Computed values

1. Rh4AuZnGa2 (P4/mmm): DFT (r2SCAN) principal EFG component V_zz at the Au site -1.45 ×10²¹ V/m², η_Q(Au) 0.00, Au NQCC (absolute value) 19.2 MHz, highest ν_NQR(Au) 9.61 MHz